Computed values

According to r²SCAN+rVV10, the (0001) surface plane of trigonal zirconium sulfide (ZrS2) (P-3m1) (1T polytype, 17.6 Å slab, relaxed in the 1×1 cell, cut between atomic planes 2.97 Å apart, with S outermost on both sides) (remark: may be a surface state) has an ionization energy from the highest occupied level of 6.78 eV.